Task: estimate the r2SCAN on r2SCAN+rVV10 geometries result for adsorbed atomic N on TiN(111), with a full layer of NH in the places of the next N (coverage 1.08 per nm²) (remark: an idealized termination; a bond of the surface opens).
Answer: work function with the adsorbate 2.94 eV